According to r2SCAN-D4//ωB97X-D3(BJ), NH2⁻ formation from ZrCl(NH2) by gas-phase DEA with loss of neutral ZrCl (remark: not checked against measurements; a ground state's spin is unsure) has a thermochemical threshold energy at 0 K of 3.74 eV.
At the ωB97M-V//ωB97X-D3(BJ) level, SiH3O⁻ formation from SiF2(OSiH3) by gas-phase DEA with loss of neutral SiF2 (remark: not checked against measurements) shows a thermochemical threshold energy at 0 K of 0.23 eV.
According to B2GP-PLYP-D3(BJ)//ωB97X-D3(BJ), the gas-phase dissociative ionization e⁻ + SnMe3F → SnMe2F⁺ + CH3 + 2 e⁻ (remark: not checked against measurements) has a thermochemical threshold energy at 0 K of 9.95 eV.
According to PBE0-D3(BJ)//ωB97X-D3(BJ), the gas-phase ion-pair formation e⁻ + In(acac) → In⁺ + acac⁻ + e⁻ (acac: acetylacetonato) (remark: not checked against measurements) has a thermochemical threshold energy at 0 K of 6.92 eV.
At the PBE0-D3(BJ)//ωB97X-D3(BJ) level, the gas-phase dissociative electron attachment e⁻ + Si(OH)(OMe)2 → Si(OMe)2 + OH⁻ (remark: not checked against measurements) shows a thermochemical threshold energy at 0 K of 1.82 eV.
According to ωB97M-V//ωB97X-D3(BJ), the gas-phase dissociative ionization e⁻ + SnEtCl3 → SnEtCl2⁺ + Cl + 2 e⁻ (remark: not checked against measurements) has a thermochemical threshold energy at 0 K of 11.42 eV.
According to PBE0-D3(BJ)//ωB97X-D3(BJ), the gas-phase dissociative electron attachment e⁻ + α-terpinene → C7H9 (SMILES CC1=CC=[C]CC1) + iPr⁻ (parent molecule: 1-isopropyl-4-methyl-1,3-cyclohexadiene) (remark: not checked against measurements) has a thermochemical threshold energy at 0 K of 4.49 eV.
At the r2SCAN-D4//ωB97X-D3(BJ) level, the gas-phase dissociative electron attachment e⁻ + GaH2(NHMe) → GaH2 + NHMe⁻ (remark: not checked against measurements) shows a thermochemical threshold energy at 0 K of 3.22 eV.
According to PBE0-D3(BJ)//ωB97X-D3(BJ), the gas-phase dissociative electron attachment e⁻ + CH2I → CHI⁻ + H (remark: not checked against measurements) has a thermochemical threshold energy at 0 K of 2.71 eV.
According to r2SCAN-D4//ωB97X-D3(BJ), the gas-phase dissociative ionization e⁻ + SiH2(NCO) → SiH(NCO)⁺ + H + 2 e⁻ (remark: not checked against measurements) has a thermochemical threshold energy at 0 K of 11.33 eV.
At the CCSD(T)//ωB97X-D3(BJ) level, the gas-phase ion-pair formation e⁻ + ZnEt(SH) → ZnEt⁺ + SH⁻ + e⁻ (remark: not checked against measurements) shows a thermochemical threshold energy at 0 K of 8.43 eV.
According to ωB97M-V//ωB97X-D3(BJ), the gas-phase dissociative electron attachment e⁻ + AlCl(SMe) → Al(SMe)⁻ + Cl (remark: not checked against measurements) has a thermochemical threshold energy at 0 K of 3.00 eV.